r2SCAN run on Ag₃InGa₉ (space group C2/m) finished: mean atoms-in-molecules (AIM) basin volume for Ag = 18.8 Å³, mean atoms-in-molecules (AIM) basin volume for In = 26.4 Å³, mean atoms-in-molecules (AIM) basin volume for Ga = 18.6 Å³